We ran r2SCAN on the (100) surface of VNb$_{5}$O$_{15}$ (P$\bar{1}$, triclinic) and found that its VBM depth below vacuum is 6.62 eV. When the (100) surface of NaGdAg3Ir3(SO4)8 (C2) is calculated with r2SCAN, the VBM depth below vacuum is 6.12 eV.